{"formula": "Ta3Al5", "sg": "P4/mmm", "case": "silicon atom occupying an aluminum lattice site (Si_Al) (next to 8 Al and 4 Ta), with 10% silicon", "xc": "r2SCAN", "a [Å]": 3.934, "unit-cell edge length c [Å]": 8.267, "average distance from the dopant site to its 12 nearest neighbors [Å]": 2.822, "per-atom volume change ΔV/V_0 [%]": -0.861}
{"formula": "(1 1 0) thallium lead iodide surface", "sg": "Cmcm", "case": "film thickness 4.4 Å", "xc": "PBEsol", "ionization potential (IP) [eV]": 6.1}
{"formula": "osbornite (titanium nitride)", "case": "(0 0 1) face, film thickness 6.4 Å", "xc": "PBEsol", "WF [eV]": 3.0, "experiment": "TiN (Fm-3m): work function 3.74 eV"}
{"formula": "Li2ScAg2", "sg": "C2/m", "case": "neutral scandium vacancy (V_Sc), 30-atom supercell", "xc": "PBE", "average DOS within approximately ±0.4 eV of the Fermi level [states/eV per atom]": 0.499}
{"formula": "CdCl2", "sg": "R-3m", "case": "sheet, 1 layer", "xc": "LDA", "E_vac − E_CBM [eV]": 4.4}
{"formula": "(1 1 0) SnPtS4 surface", "sg": "Imma", "case": "film thickness 7.6 Å", "xc": "PBEsol", "ionization potential (IP) [eV]": 5.8}
{"formula": "(11-20) GaAlNP surface", "sg": "P3m1", "case": "film thickness 5.3 Å", "xc": "PBE", "ionization potential (IP) [eV]": 5.4}
{"formula": "Mg3NiC4", "sg": "Immm", "case": "(010) surface, 8.6 Å film", "xc": "PBEsol", "theoretical direct gap E_g,dir [eV]": 0.540}